Computed values

formula, symmetry, system, theory, remark, result
InGaZnO4, P2/m, "Mg on Zn's site next to Zn on Ga's site, Ga and Zn ordered in rows, charge -1, atom: Mg with 5 O at 1.94 to 2.12 Å, part of the defect", r2SCAN ΔSCF, "such values missed their lab check, which had only other elements; the frozen core may make Mg's shifts 10 to 20% too large", Mg 2p BE shift referenced to the magnesium-on-zinc defect with charge 0 -0.55 eV; initial-state Mg 2p binding-energy shift with respect to the Mg_Zn defect with charge 0 -0.54 eV; final-state screening term in ΔEB(Mg 2p) relative to Mg_Zn(q = 0) -0.01 eV
SiMe4 adsorbed on amorphous SiO2 with 4.1 OH per nm², -, "coverage 0.69 per nm², intact", r2SCAN+rVV10, "one small patch, and a learned potential made the glass; the surface is metastable, as it has a lower form", minimum non-bonding separation of adsorbate C from surface H 2.15 Å; maximum change in Si–C bond length upon adsorption 0.014 Å
Ru(C2H5)Cp(CO)2 adsorbed on Ru(10-15), -, -, r2SCAN+rVV10//rev-vdW-DF2, the same calculation in rev-vdW-DF2 missed its lab check, "binding energy to the surface (negative if bound) -4.02 eV; energy of formation from Ru(s), CH4(g), H2O(g) and H2(g) 8.52 eV"
a-HfO2 slab with 6.7 surface OH per nm², -, "reaction O-[C4H12NSi]* + HfCp(OMe)3 → O-Hf(C5H5)(OMe)2* + [C4H12NSi]OMe (HfCp(OMe)3 = (cyclopentadienyl)trimethoxohafnium) at a full inhibitor layer of bis(dimethylamino)dimethylsilane (bound by SiMe2(NMe2)2 + H* → SiC4H12N* + C2H7N; 1.7 per nm²), 1.19 nm² cell, gas at 10 Pa", transition-state theory on r2SCAN+rVV10, not checked against measurements; no saddle was found; one patch of a glass that a learned potential made; the products lie above the transition state; with estimated vibrations, "lg(r_net / s⁻¹) per site, competing pathways excluded, T = 150 °C -7.0; lg(r_net / s⁻¹) per site, competing pathways excluded, T = 250 °C -7.1; lg(r_net / s⁻¹) per site, competing pathways excluded, T = 350 °C -7.1"